Computed values

We ran HISS on a (10-11) surface slab of Mg2LaAs2 (~10 Å thick, indexed on the ordered crystal's axes) and found that its N(E) within ~0.2 eV of E_F is 0.408 states/eV per atom.
When the (010) Ca5MgS6 surface [C2/m] (17.7 Å thin film) is calculated with LDA, the computed electronic band gap is 2.14 eV.
We ran r²SCAN on Pd3AuP8 [R-3] and found that its N(E) within ~0.4 eV of E_F is 0.352 states/eV per atom.
When Zr5Ni2 [C2/c] is calculated with GGA-PBEsol, the softest optical mode frequency at q = 0 (negative if unstable) is 53.43 cm^-1.
When Cl at the O position (Cl_O) in iron(III) vanadate [I-4m2] (1/16 substitution) is calculated with GGA-PBEsol (remark: doubtful: the moment doesn't fit the electron count, so bands are partly filled on this k-mesh), the total magnetic moment per cell is 0.513 μB and the largest atomic spin magnetic moment is 3.463 μB.
We ran LAK on a neutral vacancy on the O sublattice (V_O) in cadmium(II) oxide [I4/m] (24 atoms/cell) and found that its computed maximum gap around the Fermi energy is 1.324 eV and its computed occupied-unoccupied gap is 1.324 eV. As measured, undoped CdO (phase not stated) has a band gap of 0.84 eV (indirect).
When the (100) plutonium oxyfluoride surface [P4/nmm] (7.8 Å thin film) is calculated with r²SCAN+SOC, the largest atomic spin magnetic moment is 4.880 μB and the maximum on-site orbital magnetic moment (absolute value) is 1.413 μB.
When In at the Ga position (In_Ga) in Mn2Ir2Co2GaSi [P-4m2] (1/4 substitution) is calculated with r²SCAN+rVV10, the substitution energy is 1.09 eV.
We ran GW (G0W0@r²SCAN) on NaFeSO4F [P-1] and found that its computed occupied-unoccupied gap is 4.991 eV.
When HfInSe2 [R3m] is calculated with GGA-PBEsol, the softest optical mode frequency at q = 0 (negative if unstable) is 14.54 cm^-1.
We ran r²SCAN on the (11-20) Rh2CoAl surface [P3m1] (4.0 Å thin film) and found that its computed electronic band gap is 0.00 eV.
We ran LDA on a neutral vacancy on the Si sublattice (V_Si) (site 3 of 5) in ordered Ge0.6875Si0.3125 [Cm] (48 atoms/cell) and found that its largest atomic spin magnetic moment is 0.000 μB.